First-principles data

Formula & Space group & Theory & Result \\
\hline
Br2 Cl3 Cs6 F1 & C2/m & r2SCAN+rVV10 & ⟨V$_{Bader}$⟩(Cs) 39.8 Å3; ⟨V$_{Bader}$⟩(Br) 45.5 Å3; ⟨V$_{Bader}$⟩(Cl) 39.8 Å3; ⟨V$_{Bader}$⟩(F) 22.7 Å3 \\
Cu3 La1 Si1 & I4mm & r²SCAN & ⟨V$_{Bader}$⟩(La) 21.0 Å3; ⟨V$_{Bader}$⟩(Cu) 15.5 Å3; ⟨V$_{Bader}$⟩(Si) 17.9 Å3 \\
Ba5 Sb4 & Cmce & r2SCAN+rVV10 & ⟨V$_{Bader}$⟩(Ba) 31.0 Å3; ⟨V$_{Bader}$⟩(Sb) 52.8 Å3 \\
Cd1 Pb1 Yb1 & P$\bar{6}$2m & r²SCAN & ⟨V$_{Bader}$⟩(Yb) 19.6 Å3; ⟨V$_{Bader}$⟩(Cd) 25.5 Å3; ⟨V$_{Bader}$⟩(Pb) 36.1 Å3 \\